DFT results

compound	symmetry	system	theory	remark	result
Mg2Ni3P	#166	orientation-averaged, single crystal, diffuse surface scattering (p = 0)	PBEsol + a Boltzmann size-effect model	not checked against measurements; its bulk resistivity comes from a calculation that missed its lab check	resistivity of a 5 nm wide square wire at 295 K 46.6 μΩ cm; resistivity of a 10 nm wide square wire at 295 K 32.6 μΩ cm; resistivity of a 20 nm wide square wire at 295 K 25.6 μΩ cm; resistivity of a 50 nm wide square wire at 295 K 21.6 μΩ cm
B19 MoRh	-	J ∥ [010] on (100), single crystal, Fuchs-Sondheimer-type diffuse surfaces with p = 0	PBEsol + a Boltzmann size-effect model	not checked against measurements; its bulk resistivity comes from a calculation that missed its lab check; the lattice has imaginary phonons at 295 K in one or more functionals	resistivity of a 5 nm wide square wire at 295 K 16.4 μΩ cm; resistivity of a 10 nm wide square wire at 295 K 13.3 μΩ cm; resistivity of a 20 nm wide square wire at 295 K 11.4 μΩ cm
orthorhombic dinickel silicide	-	orientation-averaged, single crystal, diffuse surface scattering (p = 0)	RPBE + a Boltzmann size-effect model	not checked against measurements; its bulk resistivity comes from a calculation that missed its lab check	resistivity of a 5 nm wide square wire at 295 K 46.2 μΩ cm; resistivity of a 10 nm wide square wire at 295 K 33.4 μΩ cm; resistivity of a 20 nm wide square wire at 295 K 27.0 μΩ cm; resistivity of a 50 nm wide square wire at 295 K 23.3 μΩ cm